tetragonal ScPb₂TaO₆ (P4/mcc) | AM05 | mean electron mass: 0.28 m_e
monoclinic SnTeSe₄ (C2/m) | HSE06+D3(BJ) | mean electron mass: 0.24 m_e
monoclinic BaHfSb₂O₈ (C2/m), -1.5% (001) biaxial strain | r2SCAN | mean electron mass: 0.48 m_e
Ge4Se3Te (Pm), +1.6% uniaxial strain along [010], other dimensions held | optPBE-vdW | mean electron mass: 0.24 m_e
monoclinic InGaAl₂BP₅ (Cm) | TASK | mean electron mass: 0.36 m_e
orthorhombic MgSnPAs (I2₁2₁2₁) | LDA | mean electron mass: 0.08 m_e
monoclinic Cu₄ScInAl₂S₄Se₄ (C2), under biaxial strain of +2% in the (100) plane, other dimensions fixed | r2SCAN | mean electron mass: 0.20 m_e
tetragonal Al₄SnGeTe₂ (I-4), -1.2% uniaxial deformation along [110] | PBEsol | mean electron mass: 0.16 m_e